First-principles data

Compound & Symmetry & Case & measured & Method & Remark & Result \\
\hline
WRuSi & No. 157 & arsenic substitutional on silicon (AsSi) (3-fold site), 1 in 9 & - & r²SCAN+SOC & doubtful: it includes the strain energy of another functional's geometry & energy of substitution 1.1 eV \\
ZrO2 & P42/nmc & (100) surface, 7.2 Å film & ZrO2 (phase not stated): electron affinity 2.5 eV & RPBE & - & CBM depth below vacuum 2.1 eV \\